DFT-PBEsol predicts that tetragonal Ge1 Mn1 Sr1 in P4/nmm, tetragonal has a lowest optical phonon at the zone centre (negative if imaginary) of 82.75 cm⁻¹. DFT-PBEsol gives orthorhombic Nb2 P4 Ta1 W1 in Pmm2, orthorhombic a lowest optical phonon at the zone centre (negative if imaginary) of 81.26 cm⁻¹, an electron-phonon coupling constant λ of 0.317 and an electrons' mean free path at 300 K of 6.144 nm. DFT-PBEsol gives tetragonal Ga1 Nb1 O4 in I4̄, tetragonal a lowest optical phonon at the zone centre (negative if imaginary) of 29.01 cm⁻¹, a mean electronic relative permittivity of 2.461, a long-wavelength refractive index (mean over directions) of 1.569 and a birefringence (extraordinary less ordinary index) of 0.000. DFT-r2SCAN gives epsilon-Au₃In (+0.75% biaxial strain in the (001) plane) a lowest optical phonon at the zone centre (negative if imaginary) of 42.62 cm⁻¹. SG4 predicts that NiAs-type PtSn in P63/mmc (+1.5% biaxial strain in the (0001) plane) has a lowest optical phonon at the zone centre (negative if imaginary) of 70.00 cm⁻¹. DFT-PBEsol gives orthorhombic As3 In5 O2 S1 in Pmm2, orthorhombic (+0.8% uniaxial strain along [100]) a lowest optical phonon at the zone centre (negative if imaginary) of -26.53 cm⁻¹. DFT-r2SCAN predicts that trigonal Li3 Lu2 Sc1 Te6 in P3̄1m, trigonal has a lowest optical phonon at the zone centre (negative if imaginary) of 64.41 cm⁻¹, a mean electronic relative permittivity of 8.326 and a long-wavelength refractive index (mean over directions) of 2.885. EAM (force field) predicts that tetragonal Au1 Pd2 in I4/mmm, tetragonal has a lowest optical phonon at the zone centre (negative if imaginary) of 91.59 cm⁻¹. DFT-PBEsol predicts that rhombohedral Cd1 Pb4 S5 in R3̄m, rhombohedral has a lowest optical phonon at the zone centre (negative if imaginary) of 35.07 cm⁻¹. DFT-PBEsol predicts that InGaZnO4 in R3m (+1% uniaxial strain along [0001]) has a lowest optical phonon at the zone centre (negative if imaginary) of 86.33 cm⁻¹, a mean lattice thermal conductivity at 300 K of 20.89 W/(m K), a lattice thermal conductivity across the c axis at 300 K of 23.30 W/(m K), a lattice thermal conductivity along the c axis at 300 K of 16.06 W/(m K) and a mean lattice thermal conductivity at 300 K with a single isotope of each element of 21.31 W/(m K). DFT-HSE06 gives cubic Cu4 Li1 Zr1 in F4̄3m, cubic a lowest optical phonon at the zone centre (negative if imaginary) of 102.6 cm⁻¹. PET-OMat-S (machine-learned potential) gives orthorhombic Ge3 Mo1 Si1 W1 in Amm2, orthorhombic a lowest optical phonon at the zone centre (negative if imaginary) of 134.2 cm⁻¹. DFT-r2SCAN predicts that CaLaNi2Si4 in Amm2 (+3% biaxial strain in the (100) plane) has a lowest optical phonon at the zone centre (negative if imaginary) of 93.41 cm⁻¹. DFT-HSE06 predicts that trigonal Bi2 Sr1 Zn2 in P3̄m1, trigonal has a lowest optical phonon at the zone centre (negative if imaginary) of 31.89 cm⁻¹. DFT-PBEsol predicts that RuMo3CN in Imm2 has a lowest optical phonon at the zone centre (negative if imaginary) of 96.35 cm⁻¹. rev-vdW-DF2 predicts that tetragonal Hf1 Te1 in I4₁md, tetragonal has a lowest optical phonon at the zone centre (negative if imaginary) of 82.36 cm⁻¹. PET-OMAD-S (machine-learned potential) predicts that PtBiTe in Pmn21 (+2.4% uniaxial strain along [001]) has a lowest optical phonon at the zone centre (negative if imaginary) of 45.62 cm⁻¹. DFT-PBEsol gives tetragonal Ga2 Gd1 Ir2 in I4/mmm, tetragonal (+2% uniaxial strain along [001]) a lowest optical phonon at the zone centre (negative if imaginary) of 69.99 cm⁻¹. rVV10 predicts that alpha-Bi₂SeO₅ has a lowest optical phonon at the zone centre (negative if imaginary) of 11.01 cm⁻¹. PET-OMat-S (machine-learned potential) gives cubic Cs₂NaAlF₆ (+1% biaxial strain in the (001) plane) a lowest optical phonon at the zone centre (negative if imaginary) of 77.21 cm⁻¹. DFT-PBEsol predicts that LiTiRhSi in F-43m has a lowest optical phonon at the zone centre (negative if imaginary) of 247.6 cm⁻¹, a mean electronic relative permittivity of 19.36, a mean lattice thermal conductivity at 300 K of 21.62 W/(m K), a mean lattice thermal conductivity at 300 K with a single isotope of each element of 22.17 W/(m K), a long-wavelength refractive index (mean over directions) of 4.400 and a birefringence (extraordinary less ordinary index) of 0.000. DFT-HSE06 predicts that tetragonal Ca1 In1 Mg1 in P4/nmm, tetragonal (at 4 GPa) has a lowest optical phonon at the zone centre (negative if imaginary) of 78.61 cm⁻¹. DFT-r2SCAN predicts that antiperovskite Sc₃InN in Pm3̄m, cubic (-3.6% uniaxial strain along [110]) has a lowest optical phonon at the zone centre (negative if imaginary) of 150.0 cm⁻¹. DFT-PBEsol predicts that trigonal Ir1 Na1 S2 in P3̄m1, trigonal has a lowest optical phonon at the zone centre (negative if imaginary) of 117.2 cm⁻¹, a mean lattice thermal conductivity at 300 K of 15.86 W/(m K), a lattice thermal conductivity across the c axis at 300 K of 22.59 W/(m K), a lattice thermal conductivity along the c axis at 300 K of 2.406 W/(m K) and a mean lattice thermal conductivity at 300 K with a single isotope of each element of 15.99 W/(m K). DFT-PBEsol gives tetragonal Ga1 In5 Sb6 in P4̄m2, tetragonal a lowest optical phonon at the zone centre (negative if imaginary) of 30.52 cm⁻¹, a mean lattice thermal conductivity at 300 K of 8.569 W/(m K), a lattice thermal conductivity across the c axis at 300 K of 9.267 W/(m K) and a mean lattice thermal conductivity at 300 K with a single isotope of each element of 8.617 W/(m K). DFT-PBEsol predicts that Ti2VMo2 in R-3m has a lowest optical phonon at the zone centre (negative if imaginary) of 179.4 cm⁻¹, a resistivity from phonons at 300 K (in the basal plane) of 46.04 μΩ cm, a resistivity from phonons at 300 K (along c) of 41.36 μΩ cm, an electron-phonon coupling constant λ of 0.951 and an electrons' mean free path at 300 K of 1.950 nm. DFT-HSE06 gives rhombohedral ordered Sr₀.₅Ca₀.₅Br in R3̄m, rhombohedral (+1.5% uniaxial strain along [1-100]) a lowest optical phonon at the zone centre (negative if imaginary) of 26.37 cm⁻¹. DFT-PBEsol gives beta-TaNO a lowest optical phonon at the zone centre (negative if imaginary) of 131.3 cm⁻¹, a mean lattice thermal conductivity at 300 K of 25.97 W/(m K) and a mean lattice thermal conductivity at 300 K with a single isotope of each element of 25.98 W/(m K). DFT-r2SCAN predicts that CuPt-ordered In₀.₅Al₀.₅P has a lowest optical phonon at the zone centre (negative if imaginary) of 82.70 cm⁻¹, a mean lattice thermal conductivity at 300 K of 42.29 W/(m K), a lattice thermal conductivity across the c axis at 300 K of 47.99 W/(m K), a lattice thermal conductivity along the c axis at 300 K of 30.89 W/(m K) and a mean lattice thermal conductivity at 300 K with a single isotope of each element of 42.49 W/(m K). r2SCAN+D3(BJ) gives monoclinic N2 O1 S3 in Cc, monoclinic a lowest optical phonon at the zone centre (negative if imaginary) of 58.58 cm⁻¹. MACE-MPA-0 (machine-learned potential) gives tetragonal Cu1 Ga2 La1 Mg1 in I4̄m2, tetragonal a lowest optical phonon at the zone centre (negative if imaginary) of 67.02 cm⁻¹. DFT-PBEsol gives Sn7S5Se2 in R-3m a lowest optical phonon at the zone centre (negative if imaginary) of 24.56 cm⁻¹.